First-principles data

When the initial uptake of MoF6 with no inhibitor on bare molybdenum(110) versus amorphous TiO2, OH coverage 4.1 nm⁻² (partial pressure of the precursor: 10 Pa) is calculated with transition-state theory on optB88-vdW//r2SCAN+rVV10 (no better than guessing on published processes) (remark: r2SCAN+rVV10 missed its lab check on sticking probabilities; first steps on ideal surfaces, not a film's selectivity; one patch of a glass that a learned potential made; this approach missed its lab check on selectivity; uptake on Mo(110) may be too high; uptake on TiO2 may be too high), the log10 of the uptake rate on Mo(110) over that on TiO2 (550 °C) is 3.2.